Calculations on C on Si's site with added H near the interface of SiO2 on Si0.75Ge0.25(001) strained to Si (3.5 Å into the Si0.75Ge0.25 from interface 1) with HSE (remark: one site in one model; one charge is only metastable; this method missed its lab check) yield a transition level above valence band of Si0.75Ge0.25 (+1/0) of -0.13 eV.